* CsWAsO6 (No. 46): DFT-HSE06 calculated lowest direct bandgap 4.05 eV, calculated fundamental gap including spin–orbit effects 3.80 eV, calculated lowest direct energy gap with spin–orbit effects 4.00 eV
* Mn4FeGe3 (No. 162): DFT-r2SCAN intraband plasma frequency 2.69 eV, square root of the mean-square Fermi velocity 3.16 ×10⁵ m/s, ρ_0λ product 26.6 ×10⁻¹⁶ Ω m², minimum plasma energy ħω_p 2.61 eV, largest principal value of ω_p 2.84 eV, product of bulk resistivity and mean free path (ρ_0λ) along the optimal axis 23.1 ×10⁻¹⁶ Ω m²
* Ca2Au4Zn3Sn (P-4m2): DFT-r2SCAN (remark: metallic, and in good metals electrons carry most of the heat) B/G ratio 5.85, longitudinal wave velocity 3.17 km s⁻¹, v_t 1.18 km s⁻¹, average speed of sound 1.34 km s⁻¹, θ_Debye 145 K, κ_L,min 0.41 W m-1 K-1
* MgSc8S4 (No. 87): DFT-r2SCAN principal EFG component V_zz at the Mg site -0.29 ×10²¹ V/m², EFG asymmetry parameter η at the Mg site 0.00, magnitude of e²qQ/h at the Mg site 1.39 MHz, highest-frequency Mg NQR line 0.416 MHz, principal EFG component V_zz at the S site 0.98 ×10²¹ V/m², EFG asymmetry parameter η at the S site 0.32
* SrRhSn4 (No. 63): DFT-r2SCAN distance between the nearest rhodium and tin atoms 2.60 angstrom, first-neighbor distance r(Sn–Sn) 3.10 angstrom, distance between the nearest strontium and tin atoms 3.33 angstrom
* Y2MgIrO6 (No. 14): DFT-r2SCAN B/G ratio 2.44, longitudinal wave velocity 6.28 km s⁻¹, v_t 3.23 km s⁻¹, average speed of sound 3.62 km s⁻¹, θ_Debye 479 K, κ_L,min 1.4 W m-1 K-1
* US4I (No. 2): r²SCAN+rVV10 size of the spin moment per uranium atom with spin-orbit interaction included 1.18 μB, total m_s (with SOC) 0.98 μB per formula unit
* TaCo9Al2 (No. 123): DFT-r2SCAN intraband plasma frequency 4.11 eV, square root of the mean-square Fermi velocity 3.61 ×10⁵ m/s, ρ_0λ product 11.7 ×10⁻¹⁶ Ω m², minimum plasma energy ħω_p 2.35 eV, largest principal value of ω_p 4.75 eV, product of bulk resistivity and mean free path (ρ_0λ) along the optimal axis 9.17 ×10⁻¹⁶ Ω m²